Calculated properties

SrBiO2I (space group I4mm) / r2SCAN with spin-orbit coupling / r2SCAN overall share of conduction-band-edge spins along a single axis 50 % / valley splitting Δ_v of the valence band edge at the r²SCAN level 0.000 meV
Sr2GaHf2N5 (space group P3m1) / r2SCAN with spin-orbit coupling / r2SCAN overall share of conduction-band-edge spins along a single axis 37 % / valley splitting Δ_v of the valence band edge at the r²SCAN level 0.000 meV
(H3O)Ge2HBr2 (space group R3m) / r2SCAN with spin-orbit coupling / r2SCAN overall share of conduction-band-edge spins along a single axis 50 % / valley splitting Δ_v of the valence band edge at the r²SCAN level 0.000 meV
Li2BiCuI6 (space group R3) / r2SCAN with spin-orbit coupling / r2SCAN overall share of conduction-band-edge spins along a single axis 43 % / valley splitting Δ_v of the valence band edge at the r²SCAN level 0.000 meV